Computed values

HSE06@PBE gives tetragonal Ag1 Ga1 Te2 (I4̄2d) a calculated direct band gap of 0.907 eV. In the lab, it shows a band gap of 1.32 eV (chalcopyrite, direct).

rVV10 predicts that hexagonal B2 N1 P1 (P6̄m2) has a formation energy of 0.09 eV atom⁻¹.

GW (G0W0@PBE) predicts that wurtzite MgTe (P63mc) (+1% biaxial strain in the (0001) plane) has a calculated direct band gap of 3.491 eV. Experiment gives unstrained MgTe (β, wurtzite, P63mc) a band gap of 3.49 eV (direct).

PBE predicts that rhombohedral Cu3 Ni3 Sn2 (R3̄m) has a density of states within about 0.2 eV of the Fermi energy of 0.431 states/eV per atom.

PBEsol gives cubic Co1 W15 (Pm3̄m) (remark: doubtful) a density of states within about 0.4 eV of the Fermi energy of 0.630 states/eV per atom.

PET-OMat-S+D3(BJ) (machine-learned potential) predicts that trigonal ordered Hf₀.₅Ti₀.₅S₂ (P3m1) has an elastic modulus C44 of 8.95 GPa and a Poisson's ratio (Voigt–Reuss–Hill average) of 0.257.

r2SCAN+rVV10 predicts that trigonal Se (P3₂21) (-0.75% uniaxial deformation along [112̄0]) (remark: doubtful: it relaxed to a cell whose proportions differ from the given one's by over 8%) has a directional harmonic mean hole mass ⟨1/m_h*⟩⁻¹ of 0.371 m₀, an elastic strain energy of 0.083 meV/atom and a uniaxial normal stress (compression negative) of -0.093 GPa. When unstrained Se (trigonal, P3121) is measured, the hole mass is 1.4 m_e (density-of-states).

PBE gives monoclinic ordered W₀.₅Mo₀.₅O₃ (P2₁/m) (biaxially strained by +1% in the (001) plane) an elastic strain energy of 1.933 meV/atom and a mean in-plane stress (negative in compression) of 2.361 GPa.

PET-OMAD-S (machine-learned potential) gives orthorhombic Al8 Cu1 Mo2 Ru1 (Pmm2) (remark: without LO-TO splitting) an ω_max(Γ) of 429 1/cm.

PBE predicts that trigonal C3 Ta2 V1 (P3̄m1) has an atomic volume of 10.6 Å^3/atom.

PBEsol gives hexagonal Co1 Cu5 Ni4 (P6̄m2) (biaxially strained by -1.5% in the (0001) plane) a total magnetic moment per atom of 0.16 Bohr magnetons per atom.

SevenNet-l3i5 (machine-learned potential) predicts that Sc2GaAlO6 (P-6m2) has an elastic modulus C44 of 112.6 GPa, a Poisson's ratio (Voigt–Reuss–Hill average) of 0.301, a speed of sound (longitudinal, polycrystalline) of 8.376 km/s, a speed of sound (shear waves, polycrystal) of 4.473 km/s and a Θ_D (elastic) of 669.5 K.

SevenNet-l3i5 (machine-learned potential) gives KLiTe (P4/nmm) (-1% biaxial strain in the (001) plane) (remark: without LO-TO splitting) an ω_max(Γ) of 287 1/cm.

PBE predicts that rhombohedral Ba1 F4 Mg1 (R3̄m) has a formation energy of -3.47 eV atom⁻¹.

PBEsol predicts that orthorhombic Na2 Se2 Zn1 (Ibam) has a directional harmonic mean hole mass ⟨1/m_h*⟩⁻¹ of 0.505 m₀.

BLYP gives MnFePd3Ni3 (Pmmm) a density of states within about 0.2 eV of the Fermi energy of 0.681 states/eV per atom, a spin polarization ratio near the Fermi energy of -42.27 % and a highest spin moment of any atom of 3.646 μB.

r2SCAN predicts that Ba3LaTaAl3O12 (Amm2) (remark: doubtful: it includes the strain energy of another functional's geometry) has a formation energy of -3.22 eV atom⁻¹.

PBE predicts that MoSn3S8 (R-3m) (remark: not the ground state; without LO-TO splitting) has an ω_max(Γ) of 311 1/cm.

PBE predicts that CuAu-ordered InGaSb2 (P-4m2) has a lowest zone-centre optic mode frequency (negative when imaginary) of 43.74 1/cm.

r2SCAN predicts that ZrTi3O8 (P2/m) (-3% biaxial strain in the (010) plane) (remark: without LO-TO splitting) has an ω_max(Γ) of 861 1/cm.

r2SCAN predicts that trigonal B1 Ge2 Ta1 (P3m1) has an atomic volume of 17.1 Å^3/atom.

r2SCAN+rVV10 gives TiSnSe4 (P2/m) (at 4 GPa) a density of states within about 0.2 eV of the Fermi energy of 0.228 states/eV per atom.

PBE gives orthorhombic Cr1 In1 O3 (Pna2₁) a m_e* of 0.35 m₀.

PET-MAD-S 1.6+D3(BJ) (machine-learned potential) gives Sn2SSe3 (P3m1) a Voigt–Reuss–Hill shear modulus of 19.41 GPa, a Hill Young's modulus E_H of 49.57 GPa, an elastic modulus C11 of 111.3 GPa, an elastic modulus C12 of 40.91 GPa, an elastic modulus C13 of 14.52 GPa and an elastic modulus C33 of 35.12 GPa.

PBE gives Si3Ge2Sn (Imm2) (+1% biaxial strain in the (001) plane, other dimensions held) an elastic strain energy of 2.160 meV/atom and a mean in-plane stress (negative in compression) of 1.507 GPa.

PBEsol predicts that NaTl-type LiAl has an atomic volume of 15.9 Å^3/atom.

PBEsol predicts that Mg3Sb2 (P-3m1) (-2.25% biaxial strain in the (0001) plane) has a lowest zone-centre optic mode frequency (negative when imaginary) of 79.78 1/cm.

PBE gives trigonal Lu1 O6 Sc1 Ti2 (P3̄m1) (biaxially strained by +1.6% in the (101̄0) plane) an atomic volume of 12.3 Å^3/atom.

HSE06@PBE predicts that monoclinic S2 Se2 Si1 Sn1 (C2) (biaxially strained by +4.5% in the (001) plane) has a calculated bandgap energy of 2.59 eV.

SCAN gives an isolated sheet of Bi1 Cl1 Te1 (remark: doubtful) an EA of 4.08 eV.

PBEsol gives tetragonal La1 P2 Pd2 (I4/mmm) an atomic volume of 17.1 Å^3/atom.

r2SCAN gives tetragonal Cd1 Li2 Si1 Te4 (I4̄) ([100], [001] shear strain component = +4.5%) a calculated direct band gap of 2.076 eV.